Computed values

CuVF₆ (P-1) was studied in r2SCAN, where its volume equals 12.1 Å³/atom.
Within r2SCAN+rVV10, NiCoO(PO4) (C2/c) is found to have a density of 4.73 g/cm³, an energy above competing phases of 29 meV/atom and a cohesive energy of 5.26 eV/atom.